When Ba$_{4}$AsP (P4/mmm) is calculated with DFT-PBEsol, the bulk modulus K is 31 GPa.
We ran N12 on In4SnS3 (I4/mmm) and found that its computed electronic band gap is 0.00 eV.
When Zr$_{3}$Ti$_{6}$CN$_{2}$ (C2/m) (+2.4% isotropic strain within the (001) plane) is calculated with DFT-HSE06, the computed electronic band gap is 0.00 eV.
When TiMo$_{2}$ (Cmcm) is calculated with DFT-HSE06, the density of states within about 0.2 eV of the Fermi energy is 0.652 states/eV per atom.